DFT results

We ran DFT-r2SCAN on the 12 Ga atoms in a-In–Ga–Zn–O with cation ratio In:Ga:Zn = 1:1:4 (no defects, quench #4) (remark: such values missed their lab check; a learned potential made the glass) and found that its absolute gallium-71 quadrupolar coupling C_Q averaged over all gallium atoms is 15.5 MHz.